Simulation summary

AlN(101̄0) surface with every topmost Al capped by one OH and every topmost N by one H, surface O atom (bonded to Al, and to Si of the adsorbate; level with the adsorbate-free surface's top heavy atom) beside the adsorbed product of the step O-H* + SiH3(NiPr2) → O-SiH3* + HNiPr2, 1.08 nm⁻² coverage / r2SCAN+rVV10 (remark: the surface is metastable, as it has a lower form; the product may have lower forms) / O–Al bond length: 1.72 angstrom / O–Si bond length to the adsorbate: 1.62 angstrom